Calculated properties

According to GGA-PBE, the (100) surface of YPtGa3 [I-4m2, #119] (slab thickness = 6.1 Å) has a work function of 3.97 eV.
According to SevenNet-l3i5 (machine-learned potential), the (11-20) surface of alpha-NiS [P63/mmc, #194] (slab thickness = 3.4 Å) has a surface energy of -0.05 J/m2.
According to GGA-PBE, a 2D form of SnSiS2Se2 (remark: doubtful) has an electron affinity of 5.87 eV.
According to GGA-PBEsol, TiW4 [C2/m, #12] has a shortest distance between two atoms of 2.703 Å.